First-principles data

Task: estimate the LDA (VWN) result for LaPd2Pb (P4/mmm).
Answer: density of states within about 0.4 eV of the Fermi energy 0.540 states/eV per atom

Q: What does revPBE give for barium-I?
A: The density of states within about 0.4 eV of the Fermi energy is 1.410 states/eV per atom.

Q: What does rev-vdW-DF2 give for NaCl-type yttrium arsenide?
A: The density of states within about 0.4 eV of the Fermi energy is 0.118 states/eV per atom.

Q: What does rSCAN give for rock-salt scandium monosulfide?
A: The density of states within about 0.4 eV of the Fermi energy is 0.478 states/eV per atom.

Q: What does PW91 give for LiZn (Pmma)?
A: The density of states within about 0.4 eV of the Fermi energy is 0.320 states/eV per atom.

Q: What does DFT (LDA) give for Ga4Sb3As (P-43m)?
A: The density of states within about 0.4 eV of the Fermi energy is 0.036 states/eV per atom and the formation energy referenced to the F-43m phases of GaSb and GaAs is 21.80 meV per atom.

Task: estimate the DFT (LDA) result for AlB2-type titanium diboride (P6/mmm).
Answer: density of states within about 0.4 eV of the Fermi energy 0.124 states/eV per atom

Task: estimate the r²SCAN+rVV10 result for CaHg (R-3m).
Answer: density of states within about 0.4 eV of the Fermi energy 0.544 states/eV per atom